r2SCAN run on LaAuZn3 in I4mm finished: electric field gradient (EFG) Vzz at gold nuclei = -6.80 ×10²¹ V/m², EFG asymmetry (Au) = 0.00